compound, symmetry, system, theory, result, observed
Y3AlN, Pm-3m, (110) surface, DFT-r2SCAN, E_surf 1.47 J/m2, -
Co11 Mn2 Pt7, "P1̄, #2", (11̄1)-oriented surface, DFT-r2SCAN, E_surf 1.98 J/m2, -
α-Be₃N₂, -, -, DFT-r2SCAN, formation energy -1.22 eV atom⁻¹, formation enthalpy -589.9 kJ/mol (298 K)
Ir1 O6 Sr2 Ta1, "P2₁/c, #14", -, DFT-HSE06, "computed smallest direct band-gap energy E_g,dir 3.18 eV; computed SOC-corrected band gap 3.02 eV", -
Mg1 O4 Si1 Zn1, "P4₁22, #91", -, DFT-HSE06, formation energy -2.49 eV atom⁻¹, -
Ba1 S1 Sr1 Te1, "R3m, #160", -, HSE06+D3, mean atomic volume 33.2 Å³/atom, -
Al2 N6 W3, "Cm, #8", -, DFT-r2SCAN, magnetization M 0.00 μB/atom, -
S4 Si1 Tl2 Zn1, "I4̄, #82", (101)-oriented surface, r²SCAN+rVV10, E_surf 0.38 J/m2, -